Task: estimate the rev-vdW-DF2//r2SCAN+rVV10 result for the reaction OH(surface) + 1/2 F2(g) → F(surface) + 1/2 O2(g) + 1/2 H2(g) on OH/H-terminated Ge(100)-(2×1), one OH and one H per dimer with the OH all on one side of the row, with 3.1 OH per nm² replaced by F (surface unit cell of 1.28 nm²) (remark: r2SCAN+rVV10 missed its lab check on metals).
Answer: mean reaction energy (from zero up to this coverage) -0.56 eV

Task: estimate the r2SCAN result for an O atom (bonded to 1 In and 2 Ga; 3.64 Å from the defect) at interstitial H (charge -1; as H on metal; nearest metals Ga at 1.6 Å, Ga at 2.9 Å, In at 3.4 Å, In at 3.4 Å and Ga at 3.5 Å) in amorphous In-Ga oxide (In:Ga = 1:5) (remark: such values missed their lab check; a learned potential made the glass; usually not the lowest form at this charge).
Answer: quadrupole coupling C_Q of ¹⁷O 5.37 MHz and field-gradient asymmetry η 0.29

Q: What does HSE06 on r2SCAN geometries give for BN (P63mc) (wurtzite structure, in shear on (0001) along [2-1-10], other stresses relaxed) (remark: the same calculation in r2SCAN missed its lab check)?
A: The ideal shear strength (estimated at r2SCAN's peak strain) is 76.8 GPa.

Q: What does r2SCAN give for the O(C)–B(Si) center in 4H-SiC (P63mc, no. 186) (4H polytype, charge +1, Cs symmetry, atom: the defect's O, with 3 Si as neighbours)?
A: The single-atom (Einstein) wavenumber (stiffest axis, with all other atoms held) is 508 cm-1, the single-atom (Einstein) wavenumber (middle axis, with all other atoms held) is 496 cm-1 and the single-atom (Einstein) wavenumber (softest axis, with all other atoms held) is 398 cm-1.

Q: What does PBEsol on HSE06 geometries give for vanadium (V, which isn't a vacancy) on Hf's site in monoclinic HfO2 (P21/c) (charge 0, spin 1/2, about C1 symmetry, nucleus: Hf with 7 O at 2.04 to 2.24 Å, 3.39 Å from the atom with the most spin) (remark: hardly checked against measurements for such a metal; the isotropic part lacks core polarization)?
A: The isotropic ¹⁷⁷Hf hyperfine coupling a is 14.7 MHz and the axial ¹⁷⁷Hf hyperfine coupling b (A∥ = a + 2b) is 0.62 MHz.

Task: estimate the PBEsol on rescaled r2SCAN geometries result for a free-standing 1.59 nm diameter [0001] nanowire of WC (P-6m2, no. 187) (wire stoichiometry W27C27, 54 atoms in the 1D unit cell) (remark: not checked against measurements).
Answer: excess energy over the bulk crystal (0 K) 0.635 eV/atom and excess energy per nominal surface area (0 K) 3.91 J/m²

Q: What does HSE06 on r2SCAN geometries give for an O atom (bonded to 2 Ga and 1 Zn; 3.43 Å from the defect) at an O vacancy (charge 0; the missing O was bonded to 2 Ga and 1 Zn; nearest metals Ga at 1.6 Å, Ga at 1.9 Å, Zn at 2.6 Å, Ga at 3.0 Å and Ga at 3.1 Å) in amorphous multicomponent oxide with In, Ga and Zn cations in a mole ratio of 1:2:1 (remark: such values missed their lab check; a learned potential made the glass)?
A: The quadrupole coupling C_Q of ¹⁷O is 5.70 MHz.

Q: What does optB88-vdW//rev-vdW-DF2 give for the loss of one H atom from adsorbed CH3CH(CH3)OH to the Ru(0001) surface, leaving CH3C(CH3)OH* and H*, at a CH2CHCH2 precoverage of 2.9 per nm² (1.02 nm² surface supercell) (remark: the same calculation in rev-vdW-DF2 missed its lab check on clean surfaces' barriers; any barrier to entering the layer is left out)?
A: The energy of the transition state relative to the gas-phase reactant is 0.27 eV.

Q: What does r2SCAN+rVV10 give for a free-standing (011) film of 8 cation layers cut from monoclinic (P21/c) Hf0.5Zr0.5O2 (Hf and Zr in alternate planes, with 1 × (3 O replaced by 2 N) on each face per 38 Å² cell) (remark: not checked against measurements)?
A: The mean bond length in cation layer 1 (counted from the face with the higher vacuum level) is 2.058 Å, the mean bond length in cation layer 2 (counted from the face with the higher vacuum level) is 2.141 Å, the mean bond length in cation layer 3 (counted from the face with the higher vacuum level) is 2.148 Å, the mean bond length in cation layer 4 (counted from the face with the higher vacuum level) is 2.131 Å, the mean bond length in cation layer 5 (counted from the face with the higher vacuum level) is 2.131 Å and the mean bond length in cation layer 6 (counted from the face with the higher vacuum level) is 2.146 Å.

Q: What does HSE06 give for Ca on Zr's site next to N on O's site in monoclinic ZrO2 (P21/c) (charge +2, spin 1/2, on the O site with 3 Zr at a mean 2.09 Å, about C1 symmetry, nucleus: Zr with 7 O at 2.04 to 2.49 Å, 3.41 Å from the atom with the most spin)?
A: The quadrupole coupling eQVzz/h of ⁹¹Zr is -44.8 MHz, the field-gradient asymmetry η is 0.53, the net spin on the atom (in its Voronoi cell) is 0.007 electrons, the net s spin on the atom (in its PAW sphere) is 0.001 electrons, the net p spin on the atom (in its PAW sphere) is 0.001 electrons and the net d spin on the atom (in its PAW sphere) is 0.004 electrons.

Q: What does HSE06 (relaxed in HSE06) + transition-state theory with r2SCAN prefactors give for H_O (one H on an O site) in amorphous In-Ga-Zn oxide with In:Ga:Zn = 3:2:1 (averaged across sites) (remark: a learned potential made the glass; not checked against measurements; in r2SCAN it would probably ionise first at some sites; leaves out hops that are too fast for the theory, which lowers the mean)?
A: The log10 of the lowest-barrier hop's rate per second (charge +1, H moves among the metals, at 400 °C) is 1.3.

Q: What does r2SCAN on r2SCAN+rVV10 geometries give for the reaction Sn-O + H2 → Sn-H + H-O of one molecule with one Sn-O bond in amorphous SnO2 network (one bond selected for low E_TS, r = 2.05 Å, CN(attacked Sn) = 5 O, CN(leaving O) = 3 Sn, θ(Sn–O–Sn) = 102° and 131° relative to the bond) (remark: not checked against measurements; a learned potential made the glass; other bonds change too; the search is unsure in glasses with a metal)?
A: The energy of the molecule beside the bond before it reacts (relative to the free gas and the empty glass) is 0.46 eV.